Compound & Space group & Method & Result \\
\hline
trigonal GaAlVF6 & P312, No. 149 & r2SCAN+U & distance between the nearest aluminum and fluorine atoms 1.82 Å; distance between the nearest vanadium and fluorine atoms 2.09 Å; distance between the nearest gallium and fluorine atoms 2.62 Å \\
orthorhombic YAg4Ga2 & Cmmm, No. 65 & DFT (r2SCAN) & ratio of absorption cross-section to particle volume for a small sphere suspended in water at wavelengths of 400 to 700 nm 29 μm²/μm³; ratio of absorption cross-section to particle volume for a small sphere suspended in water at wavelengths of 700 to 1350 nm 4.4 μm²/μm³ \\